When a single adsorbed nickel atom on (111)-oriented platinum strained 1.5% in biaxial tension is calculated with r2SCAN+rVV10 (remark: this method missed its lab check on metal adatoms; the slab's magnetism may be an artefact), the adsorption energy from the free atom (negative if bound) is -4.182 eV.

When a single adsorbed platinum atom on (111)-oriented silver strained 1.5% in biaxial tension is calculated with DFT (PBEsol) (remark: the same calculation in r2SCAN+rVV10 missed its lab check on metal adatoms), the adsorption energy from the free atom (negative if bound) is -4.271 eV.